DFT results

Task: estimate the r²SCAN+rVV10 on rev-vdW-DF2 geometries result for an ordered monolayer of the carboxylic acid C7H6O2 (R-COOH → RCOO* + ½ H2, R = phenyl) on clean Ir(111) single-crystal surface (grafting density 3.93 molecules/nm², 2 per simulation cell) (remark: this kind of calculation missed its lab check; such changes were mostly too negative).
Answer: change in work function after coating (Δφ) -2.13 eV

Task: estimate the optB88-vdW on rev-vdW-DF2 geometries result for an ordered monolayer of the alkyne C12H5F17 (R-C≡CH → RCC* + ½ H2, R = 1H,1H,2H,2H-perfluorodecyl) on clean Cu(100) single-crystal surface (grafting density 2.63 molecules/nm², 1 per simulation cell) (remark: this kind of calculation missed its lab check; such changes were mostly too negative; noisy by about 0.05 eV).
Answer: change in work function after coating (Δφ) 0.20 eV

Q: What does optB88-vdW on rev-vdW-DF2 geometries give for an ordered monolayer of the carboxylic acid C5H10O2 (R-COOH → RCOO* + H*, R = butyl, H* on a surface anion) on clean RuO2(110) surface (grafting density 3.4 molecules/nm², 2 per simulation cell) (remark: this kind of calculation missed its lab check; r2SCAN+rVV10's magnetism here may be an artefact; such changes were mostly too negative; noisy by about 0.05 eV; without spin, though the layer may be magnetic)?
A: The change in work function after coating (Δφ) is -0.75 eV.

Q: What does rev-vdW-DF2 give for an ordered monolayer of the phosphonic acid C12H24F3O3P (R-PO(OH)2 → RPO3H* + ½ H2, R = 12,12,12-trifluorododecyl) on clean RuAl(110) surface (grafting density 3.19 molecules/nm², 2 per simulation cell) (remark: this kind of calculation missed its lab check; r2SCAN+rVV10's magnetism here may be an artefact; such changes were mostly too negative)?
A: The change in work function after coating (Δφ) is -0.77 eV.

Q: What does r²SCAN+rVV10 on rev-vdW-DF2 geometries give for an ordered monolayer of the phosphonic acid C11H25O3P (R-PO(OH)2 → RPO3H* + ½ H2, R = undecyl) on clean NiAl(110) surface (grafting density 4.33 molecules/nm², 1 per simulation cell) (remark: this kind of calculation missed its lab check; such changes were mostly too negative)?
A: The change in work function after coating (Δφ) is -2.01 eV.

Q: What does BEEF-vdW on rev-vdW-DF2 geometries give for an ordered monolayer of the carboxylic acid C7H6O2 (R-COOH → RCOO* + ½ H2, R = phenyl) on clean Rh(111) single-crystal surface (grafting density 3.22 molecules/nm², 1 per simulation cell) (remark: this kind of calculation missed its lab check; such changes were mostly too negative)?
A: The change in work function after coating (Δφ) is -1.39 eV.

Q: What does r²SCAN+rVV10 on rev-vdW-DF2 geometries give for an ordered monolayer of the thiol C8H18S (R-SH → RS* + ½ H2, R = octyl) on clean TiC(100) surface (grafting density 3.57 molecules/nm², 1 per simulation cell) (remark: this kind of calculation missed its lab check; such changes were mostly too negative)?
A: The change in work function after coating (Δφ) is -1.89 eV.

Q: What does optB88-vdW on rev-vdW-DF2 geometries give for an ordered monolayer of the phosphonic acid C6H2F5O3P (R-PO(OH)2 → RPO3H* + H*, R = pentafluorophenyl, H* on a surface anion) on bare monoclinic HfO2(-111) (2.29 molecules per nm², 1 per cell) (remark: this kind of calculation missed its lab check; such changes were mostly too negative; protons moved, so the layer isn't quite the equation's product)?
A: The ΔWF upon coating (vacuum-level offset, band bending not included) is -0.06 eV.

Task: estimate the r²SCAN+rVV10 on rev-vdW-DF2 geometries result for an ordered monolayer of the sulfonic acid C8H18O3S (R-SO3H → RSO3* + H*, R = octyl, H* on a surface anion) on bare β-Ga2O3(010) (grafting density 1.46 molecules/nm², 1 per simulation cell) (remark: this kind of calculation missed its lab check; such changes were mostly too negative).
Answer: ΔWF upon coating (vacuum-level offset, band bending not included) -0.73 eV

Q: What does optB88-vdW on rev-vdW-DF2 geometries give for an ordered monolayer of the carboxylic acid C9H18O2 (R-COOH → RCOO* + H*, R = octyl, H* on a surface anion) on unpassivated (110) face of rutile-structured GeO2 (grafting density 3.74 molecules/nm², 2 per simulation cell) (remark: this kind of calculation missed its lab check; sensitive to the slab's thickness; such changes were mostly too negative)?
A: The ΔWF upon coating (vacuum-level offset, band bending not included) is -2.50 eV.

Q: What does BEEF-vdW on rev-vdW-DF2 geometries give for an ordered monolayer of the carboxylic acid C11H5F17O2 (R-COOH → RCOO* + ½ H2, R = 1H,1H,2H,2H-perfluorodecyl) on clean Ti(0001) single-crystal surface (grafting density 2.25 molecules/nm², 1 per simulation cell) (remark: this kind of calculation missed its lab check; r2SCAN+rVV10's magnetism here may be an artefact; such changes were mostly too negative; a carboxylate has bent over, and binds through its carbon too; without spin, though the layer may be magnetic)?
A: The change in work function after coating (Δφ) is -0.83 eV.

Task: estimate the optB88-vdW on rev-vdW-DF2 geometries result for an ordered monolayer of the thiol C8H18S (R-SH → RS* + H*, R = octyl, H* on a surface anion) on bare hexagonal La2O3(0001) (grafting density 2.99 molecules/nm², 2 per simulation cell) (remark: this kind of calculation missed its lab check; such changes were mostly too negative; includes a rearrangement of the surface).
Answer: ΔWF upon coating (vacuum-level offset, band bending not included) -0.39 eV

Q: What does optB88-vdW on rev-vdW-DF2 geometries give for an ordered monolayer of the phosphonic acid C18H39O3P (R-PO(OH)2 → RPO3H* + H*, R = octadecyl, H* on a surface anion) on bare tetragonal SrTiO3(001), SrO-ended (grafting density 3.3 molecules/nm², 1 per simulation cell) (remark: this kind of calculation missed its lab check; such changes were mostly too negative; protons moved, so the layer isn't quite the equation's product; includes a rearrangement of the surface)?
A: The ΔWF upon coating (vacuum-level offset, band bending not included) is 1.57 eV.

Q: What does BEEF-vdW on rev-vdW-DF2 geometries give for an ordered monolayer of the phosphonic acid C18H39O3P (R-PO(OH)2 → RPO3* + H2, R = octadecyl) on clean Ta(110) single-crystal surface (grafting density 4.35 molecules/nm², 1 per simulation cell) (remark: this kind of calculation missed its lab check; such changes were mostly too negative)?
A: The change in work function after coating (Δφ) is -2.04 eV.

Task: estimate the r²SCAN+rVV10 on rev-vdW-DF2 geometries result for an ordered monolayer of the carboxylic acid C19H38O2 (R-COOH → RCOO* + H*, R = octadecyl, H* on a surface anion) on unpassivated (110) face of rutile-structured SnO2 (grafting density 2.33 molecules/nm², 1 per simulation cell) (remark: this kind of calculation missed its lab check; sensitive to the slab's thickness; such changes were mostly too negative).
Answer: ΔWF upon coating (vacuum-level offset, band bending not included) -2.00 eV

Task: estimate the BEEF-vdW on rev-vdW-DF2 geometries result for an ordered monolayer of the phosphonic acid C18H39O3P (R-PO(OH)2 → RPO3H* + ½ H2, R = octadecyl) on clean TiN(100) surface (grafting density 3.2 molecules/nm², 2 per simulation cell) (remark: this kind of calculation missed its lab check; such changes were mostly too negative).
Answer: change in work function after coating (Δφ) 0.44 eV